Simulation summary

r²SCAN gives Ba2ScF7 (space group Immm) an electronic permittivity of 2.61, a lowest optical vibration of 84 cm⁻¹ and a top vibration frequency of 457 cm⁻¹.
r²SCAN predicts that K3LiAu2P2 (space group C2/m) has an electronic permittivity of 6.62.
r²SCAN gives Ba7B16O31 (space group C2) an electronic permittivity of 2.64, a lowest optical vibration at Γ of 12 cm⁻¹ and a highest vibration at Γ, with the longitudinal shift of 1566 cm⁻¹.
HSE06 predicts that ZnCN2 (space group P42/mmc) has an electronic permittivity of 3.33, a lowest optical vibration at Γ of 43 cm⁻¹ and a highest vibration at Γ, with the longitudinal shift of 2314 cm⁻¹.
r²SCAN predicts that BaZrGe3O9 (space group P-6c2) has an electronic permittivity of 3.11, a lowest optical vibration at Γ of 55 cm⁻¹, a highest vibration at Γ, with the longitudinal shift of 922 cm⁻¹ and a mean frequency of the polar vibrations of 110 cm⁻¹.
r²SCAN predicts that Na2H(OH) (space group R3m) has an electronic permittivity of 2.35, a lowest optical vibration at Γ of 99 cm⁻¹ and a highest vibration at Γ, with the longitudinal shift of 3731 cm⁻¹.
r²SCAN gives NaSc(SO4)2 (space group P3) an electronic permittivity of 2.40.
r²SCAN gives LuCuSnS3 (space group Cmcm) an electronic permittivity of 9.92, a lowest optical vibration at Γ of -71 cm⁻¹ and a highest vibration at Γ, with the longitudinal shift of 298 cm⁻¹.